LAK on r²SCAN geometries predicts that a metal with a share of the trapped electrons at an O vacancy holding one H (charge -1; with two electrons trapped on metals) in amorphous InGaZnO_x (In/Ga/Zn molar ratio 5/1/6) (remark: such values missed their lab check; a learned potential made the glass; most sites may ionize in a larger cell; most sites are probably less stable than at charge +1) has a magnitude of the ⁶⁷Zn quadrupole coupling constant C_Q, averaged over 5 sites where the metal is Zn of 13.7 MHz, a 5-site minimum of the magnitude of C_Q = eQV_zz/h for Zn-67 where the atom in question is Zn of 7.7 MHz, a maximum magnitude of the ⁶⁷Zn quadrupolar coupling constant C_Q over 5 sites where that atom is Zn of 19.6 MHz and a ⁶⁷Zn C_Q magnitude std. dev. (1σ, 5 Zn sites) of 4.9 MHz.
ωB97M-V//ωB97X-D3(BJ) predicts that gaseous Ge(OMe) (name: methoxogermanium) has a Ge 4p contribution to the orbital occupied by the extra electron at the optimized anion geometry of 91 %, an O 2p contribution to the orbital occupied by the extra electron at the optimized anion geometry of 7 % and an rms radius of the anion orbital holding the extra electron after geometry relaxation of 2.1 angstrom.
optB88-vdW//rev-vdW-DF2 gives OH adsorbed on the Ir(111) surface with 1.9 preadsorbed EtCp ligands per nm² (1.61 nm² surface supercell) (remark: the same calculation in rev-vdW-DF2 missed its lab check on clean surfaces; the clean surface's cell may differ in width) a weakening of adsorption relative to the clean surface (positive if weaker) of -0.10 eV.
r²SCAN+rVV10 with HSE06 band edges + a hydrogenic model with r²SCAN's band mass predicts that interstitial Cl (Cl_i) in InSb-I (growth conditions chosen to minimise the dopant's formation energy, Cl chemical potential -1.81 eV referenced to the element) (remark: an unsure finite-size correction; a lower state may be missing; not checked against measurements) has a formation energy (charge 0, Fermi level at VBM) of 1.83 eV.
PBE0-D3(BJ) gives the gas-phase reaction Ir(thd)(chd) + NH3 → Ir(NH2)(chd) + Hthd (chd: 1,3-cyclohexadiene, thd: 2,2,6,6-tetramethyl-3,5-heptanedionato) (remark: not checked against measurements) a heat of reaction at 298 K (ΔH, negative if exothermic) of 94.9 kJ mol⁻¹ and a ΔrS(298 K, 1 bar) of 50 J/(mol K).
LC-ωPBE-D3(BJ)/SMD//B3LYP-D4 with no outer waters predicts that the reaction [As(OH)3] + C2H4O2 ⇌ [As(C2H3O2)(OH)2] + H2O in aqueous solution (ligand, in any protonation state: acetate) (remark: not checked against measurements, and ωB97M-V/SMD's mean absolute error on binding constants is 8.1 log units) has a log10 equilibrium constant (25 °C) of -3.0.
HSE06-D3(BJ)//r²SCAN+rVV10 predicts that the reaction [C2H3O2]* + MoOCl4 → Cl* + [C2H3O2]MoOCl3 at a full inhibitor layer of acetic acid (bound by AcOH + OH* → C2H3O2* + H2O; 3.4 per nm²) on amorphous SiO2 with 4.1×10¹⁴ OH/cm² (1.45 nm² surface unit cell) (remark: not checked against measurements; one patch of a glass that a learned potential made; the slab has a lower form) has a reaction energy with the products still adsorbed, referenced to the separated reactants of -0.30 eV and a ΔE_rxn (separated reactants → separated products) of 0.20 eV.
HSE06 (partly with r²SCAN force constants) + T-matrix and Boltzmann transport gives P incorporated on the Si sublattice (P_Si) in β-Si3N4 (defects of charge +1 at 1×10²⁰ cm⁻³, no scattering by free electrons or holes, mean over crystal directions) (remark: the same calculation in r2SCAN missed its lab check on dopants that give free carriers; the defect's scattering is probably a little low; this method makes the pure crystal's conductivity far too high) a lattice thermal conductivity (LTC) at T = 200 K of 329 W/m·K, a lattice thermal conductivity (LTC) at T = 400 K of 128 W/m·K and a lattice thermal conductivity (LTC) at T = 600 K of 77.3 W/m·K.